DFT results

Within PBEsol on HSE06 geometries, an O vacancy with added N (charge -1; 6.8 Å into the amorphous In3GaZn2O8 from the interface; nearest its centre are N at 0.0 Å, In at 2.1 Å and In at 2.1 Å) in a stack of a-Al₂O₃/a-In₃GaZn₂O₈ stack (remark: atoms' shifts narrowly missed their lab check; one small model of the interface; includes a wider rearrangement of the stack) is found to have a defect-induced initial-state O 1s CLS of a single atom at 3.4 Å from the centre of the defect of -0.13 eV, a defect-induced initial-state Zn 2p CLS of a single atom at 3.5 Å from the centre of the defect of -0.38 eV and a defect-induced initial-state Zn 2p CLS of a single atom at 3.6 Å from the centre of the defect of 0.00 eV. A Si dangling bond (backed by two O and one Si) with added SH (charge 0; 2.1 Å into the amorphous SiO2 from the interface; nearest its centre are S at 0.8 Å, H at 1.2 Å and Si at 1.5 Å) in a stack of SiO₂/Si(110) stack was studied in PBEsol on HSE06 geometries (remark: atoms' shifts narrowly missed their lab check; one small model of the interface), where its defect-induced ΔEB(O 1s) (initial state, one atom 3.5 Å from the defect center, 2nd highest of 3 distinct values there) equals 0.16 eV, its defect-induced O 1s XPS binding energy shift in the initial-state approximation for the one atom of the highest-valued of 3 types located 3.5 Å from the center of the defect equals 0.27 eV, its defect-induced initial-state Si 2p CLS of a single atom at 3.5 Å from the centre of the defect equals 0.07 eV, its defect-induced initial-state O 1s CLS of a single atom at 3.6 Å from the centre of the defect equals -0.05 eV, its defect-induced initial-state Si 2p CLS of a single atom at 3.8 Å from the centre of the defect equals 0.04 eV and its defect-induced initial-state Si 2p CLS of a single atom at 3.9 Å from the centre of the defect equals 0.07 eV. Within PBEsol on HSE06 geometries, interstitial H (charge +1; 2.8 Å into the amorphous SiO2 from the SiO2/HfO2 interface nearest the channel's lower face; nearest its centre are H at 0.0 Å, O at 1.0 Å and O at 1.8 Å) in a stack of HfO2/SiO2 on Si0.75Ge0.25(001) strained to Si (remark: atoms' shifts narrowly missed their lab check; one small model of the interface; the alloy is an ordered stand-in) is found to have a defect-induced initial-state O 1s CLS of a single atom at 1.0 Å from the centre of the defect of 2.23 eV, a defect-induced initial-state O 1s CLS of a single atom at 1.8 Å from the centre of the defect of 0.82 eV, a defect-induced initial-state Si 2p CLS of a single atom at 2.3 Å from the centre of the defect of 0.89 eV, a defect-induced initial-state O 1s CLS of a single atom at 2.5 Å from the centre of the defect of 0.56 eV, a defect-induced initial-state Si 2p CLS of a single atom at 2.7 Å from the centre of the defect of 0.34 eV and a defect-induced initial-state O 1s CLS of a single atom at 2.7 Å from the centre of the defect of 0.39 eV. Within PBEsol on HSE06 geometries, C on O's site with added H (charge +7; 2.8 Å into the amorphous InGaZn4O7 from the interface; nearest its centre are O at 0.9 Å, C at 1.3 Å and H at 1.3 Å) in a stack of amorphous Al2O3 on amorphous InGaZn4O7 (remark: atoms' shifts narrowly missed their lab check; one small model of the interface; includes a wider rearrangement of the stack; an unsure alignment; atoms move off their sites) is found to have a defect-induced initial-state O 1s CLS of a single atom at 3.4 Å from the centre of the defect of 0.81 eV, a defect-induced initial-state Zn 2p CLS of a single atom at 3.6 Å from the centre of the defect of 0.77 eV, a defect-induced initial-state Zn 2p CLS of a single atom at 3.7 Å from the centre of the defect of 0.83 eV, a defect-induced initial-state Zn 2p CLS of a single atom at 4.1 Å from the centre of the defect of 1.58 eV and a defect-induced initial-state Zn 2p CLS of a single atom at 4.2 Å from the centre of the defect of 0.79 eV.